Crystal  Symmetry  Method  Orbital magnetic moment of boron with spins along c [Bohr magnetons]  Orbital contribution to the B magnetic moment with spins oriented along the a axis [Bohr magnetons]
lanthanum iron boride (La3Fe13B2)  P6/mmm  r2SCAN with spin–orbit coupling  -0.003  -0.002